| Compound | Symmetry | System | Theory | Remark | Result |
|---|---|---|---|---|---|
| cubic Ca2Sn | Fm-3m, #225 | uniaxial strain ∥ [001]: +1% | r²SCAN | - | energy relative to the unstrained structure 0.677 meV atom⁻¹; σ_uniaxial (tensile > 0) 0.641 GPa |
| Ca3Ga2O6 | I4/mmm, #139 | 9 GPa | HSE | - | calculated band gap 3.6 eV |
| NaAu2Cl3 | I4/mmm | - | GGA-PBEsol | - | bulk elastic modulus 24 GPa |
| Ga2AlNP2 | I-4m2, #119 | uniaxial strain ∥ [001]: +3% | r²SCAN | without LO-TO splitting | maximum zone-center phonon frequency (no LO-TO splitting) 530 cm^-1 |
| Li3SbS4 | P-43m | +1% biaxial strain in the (001) plane, other dimensions held | r²SCAN | - | mean nearest-neighbor separation 2.394 Å; d_min(Sb–first shell) 2.358 Å; maximum distance from Sb to its first-shell neighbors 2.358 Å |
| AlPS4 | I-4, #82 | - | r²SCAN+rVV10 | - | average electron effective mass 0.77 mₑ |
| GaAl5As5Sb | P3m1 | - | PET-OMat-S (machine-learned potential) | - | formation energy -0.4 eV/atom |
| ScIr2Ga | Fm-3m, #225 | - | GGA-PBEsol | without LO-TO splitting | maximum zone-center phonon frequency (no LO-TO splitting) 289 cm^-1 |